Computed values

At the r²SCAN level, a (230)-oriented surface of Be3MoN4 (space group No. 31) shows a surface energy of 1.09 J/m^2.
According to r2SCAN with independent particles and HSE06's gap, Mg2O8Ti3 (space group No. 31) (gap: HSE06, wavelength: 589, thickness: 500) has a spread of the absorption onset energy E_onset between polarisations of 0.18 eV, an optical absorption coefficient α at 589 nm of 0.00 per μm, a theoretical maximum solar cell efficiency for a film 500 nm thick of 0.0 %, an ε∞ (IPA) of 4.33 and a V-number of 26.2.
At the r²SCAN level, Al4B7Be (space group No. 187) shows a formation energy of 0.01 eV/atom.
At the DD-r2SCANH with spin-orbit coupling level, Nb3TeIBr3Cl3 (space group Cm) shows a calculated band gap of 1.71 eV.